Simulation summary

cobalt metal (Co) (P6_3/mmc, #194), (30-32)-oriented surface, unreconstructed, terrace ending in a close pair of planes, vicinal to (10-11), lowest-energy edge termination in PBEsol, whose least coordinated atom is Co with 8 neighbours by LDA on rescaled PBEsol geometries (remark: not checked against measurements) -> work function 5.20 eV [experimental value: Co (phase not stated): work function 5 eV (clean surface in vacuum)]
TiN (Fm-3m), cleavage through a sheet of Ni on Ti sites in the (100) plane, 2.79 Ni per nm² or 1 per 4 primitive cells of the plane, neutral cell, cut between atomic planes 2.12 Å apart, with Ti and N outermost on both sides, with Ni on the relaxed surface after cleaving by r²SCAN -> work function (of the face with Ni) 3.34 eV
iridium(IV) oxide (IrO2) (P4_2/mnm, #136), (101)-oriented surface, rutile-type structure, 15.5 Å slab, relaxed in the 1×1 cell, cut between atomic planes 0.99 Å apart, with O outermost on both sides by r²SCAN -> work function 5.34 eV
nickel disilicide (NiSi2), (597)-oriented surface, fluorite structure, unreconstructed, terrace ending in a whole Si-Ni-Si layer, vicinal to (111), lowest-energy edge termination in PBEsol at midway chemical potentials, whose least coordinated atom is Si with 5 neighbours, stoichiometric by GGA-PBEsol (remark: not checked against measurements) -> work function 4.77 eV
Ga2O3 (C2/m), cleavage through a sheet of interstitial H in the (100) plane, β-gallia-type structure, axes b < c < a, β = 104°, 5.64 H per nm² or 1 per primitive cell of the plane, neutral cell, cut between atomic planes 1.83 Å apart, with O outermost on both sides, with H on the relaxed surface after cleaving by r²SCAN -> work function (of the face with H) 2.82 eV
metallic rhodium (Rh) (Fm-3m, #225), (430)-oriented surface, unreconstructed, vicinal to (110) by GGA-PBEsol (remark: not checked against measurements) -> work function 4.66 eV [experimental value: Rh (Fm-3m): work function 4.65 eV]
copper (Cu) (Fm-3m, #225), cleavage through a sheet of Al on Cu sites in the (111) plane, 9.04 Al per nm² or 1 per 2 primitive cells of the plane, neutral cell, cut between atomic planes 2.06 Å apart, with Al on the relaxed surface after cleaving by r²SCAN -> work function (of the face with Al) 4.65 eV
iridium (Ir) (Fm-3m, #225), (13 11 -1) surface, unreconstructed, vicinal to (110) by LDA on rescaled PBEsol geometries (remark: not checked against measurements) -> work function 5.28 eV